Computed values

When the reaction Co(Me-amd)2* → Co(CH3NC(CH3)NCH2)(Me-amd)* + H* on Co/Si-terminated CoSi(100) precovered with 5.1 CH3 per nm² (1.56 nm² cell, Me-amd: N,N'-dimethylacetamidinate) is calculated with RPBE//rev-vdW-DF2 (remark: the reactant is unbound in this method, so this means little), the activation barrier from the adsorbed reactant is 1.45 eV.
We ran optB88-vdW//rev-vdW-DF2 on Rh(hfac)(CO)2* → Rh(hfac)(CO)* + CO* on Rh(211) + 5.6 Al/nm² (1.78 nm² cell, hfac: hexafluoroacetylacetonate) (remark: the same calculation in rev-vdW-DF2 missed its lab check on clean surfaces' barriers; it may split as it lands) and found that its activation barrier from the adsorbed reactant is 0.26 eV.
We ran r2SCAN+rVV10//rev-vdW-DF2 on dissociation of adsorbed Si2H6 into 2 adsorbed SiH3 on Mo(110) at a Br precoverage of 3.6 nm⁻² (1.12 nm² of surface per periodic cell) (remark: the same calculation in rev-vdW-DF2 missed its lab check on clean surfaces' barriers; an adsorbate has partly split; it may split as it lands; the barrier may be far too high, as the path may not begin at the reactant's lowest pose; only an estimate, as no saddle converged) and found that its activation barrier from the adsorbed reactant is 0.48 eV.
We ran optB88-vdW//rev-vdW-DF2 on ScBr3* dissociation to ScBr2* and Br* on the Al/Sc-terminated Al3Sc(111) surface at a preadsorbed CH3CH(CH2)CH3 coverage of 3.4 nm⁻² (1.16 nm² of surface per periodic cell) (remark: the same calculation in rev-vdW-DF2 missed its lab check on clean surfaces' barriers; the layer rearranges into a higher form than its reference, and a lower one may exist; the barrier may be too high, as the path starts above the reactants' lowest state; the saddle has no imaginary mode on a rigid slab) and found that its activation barrier from the adsorbed reactant is 0.60 eV.
When the reaction Ir(MeCp)(cod)* → Ir(cyclo[CCH2CH2CHCHCH2CH2CH])(MeCp)* + H* on Ir(211) precovered with 7.7 NH per nm² (1.82 nm² cell, cod: 1,5-cyclooctadiene) is calculated with rev-vdW-DF2 (remark: this method missed its lab check on clean surfaces' barriers; DFT didn't follow the whole path), the activation barrier from the adsorbed reactant is 0.88 eV.
When H abstraction from adsorbed 1,3-CHD by the Cu(111) surface to form cyclo[CH2CHCHCHCHCH]* and H* (chd: 1,3-cyclohexadiene) is calculated with rev-vdW-DF2 (remark: this method missed its lab check), the activation barrier from the adsorbed reactant is 0.70 eV and the energy of the transition state relative to the gas-phase reactant is 0.01 eV.
When the reaction NiCp(NO)* → Ni(cyclo[CCHCHCHCH])(NO)* + H* on Ni-terminated δ-Ni2Si(100) (axes b < a < c) precovered with 13.4 Si per nm² (1.05 nm² cell) is calculated with optB88-vdW//rev-vdW-DF2 (remark: the same calculation in rev-vdW-DF2 missed its lab check on clean surfaces' barriers; an adsorbed state may be short-lived; the surface itself rearranges), the activation barrier from the adsorbed reactant is 1.83 eV.
When the decomposition of chemisorbed or physisorbed AlClF to surface-bound AlF and Cl on Al/Ru-terminated RuAl(110) is calculated with RPBE//rev-vdW-DF2, the activation barrier from the adsorbed reactant is 0.20 eV.
When the surface reaction Ni(CH2CHCH2)2_ad → Ni(CH2CHCH2)(CH2CHCH)_ad + H_ad on Si-terminated NiSi2(111) in the presence of 15.6 coadsorbed Ni per nm² (1.15 nm² of surface per periodic cell) is calculated with optB88-vdW//rev-vdW-DF2 (remark: the same calculation in rev-vdW-DF2 missed its lab check on clean surfaces' barriers; an adsorbed state may be short-lived; the barrier may be too low, as DFT didn't follow the whole path), the activation barrier from the adsorbed reactant is 0.56 eV.
When the reaction NiCp2* → Ni(cyclo[CCHCHCHCH])(Cp)* + H* on Ni/Si-terminated NiSi(111) precovered with 5.2 Cl per nm² (1.54 nm² cell) is calculated with rev-vdW-DF2 (remark: this method missed its lab check on clean surfaces' barriers; the layer rearranges into a higher form than its reference, and a lower one may exist; the search may have missed a lower arrangement of the layer), the activation barrier from the adsorbed reactant is 1.12 eV and the energy of the transition state less that on the clean surface, both relative to the gas is 0.82 eV.
We ran r2SCAN+rVV10//rev-vdW-DF2 on the reaction CH3CH2OH* → CH3CHOH* + H* on Ru(0001) precovered with 9.8 O per nm² (1.02 nm² cell) (remark: the same calculation in rev-vdW-DF2 missed its lab check on clean surfaces' barriers; the barrier may be too high, as the path starts above the reactants' lowest state) and found that its activation barrier from the adsorbed reactant is 1.27 eV, its reverse activation barrier from the separately adsorbed products is 0.52 eV and its energy of the transition state less that on the clean surface, both relative to the gas is 0.23 eV.
When the reaction Mo(PF3)6* → Mo(PF3)5* + PF3* on Mo/Si-terminated tetragonal MoSi2(110) is calculated with RPBE//rev-vdW-DF2 (remark: only an estimate, as no saddle converged; the reactant is unbound in this method, so this means little), the activation barrier from the adsorbed reactant is 1.60 eV.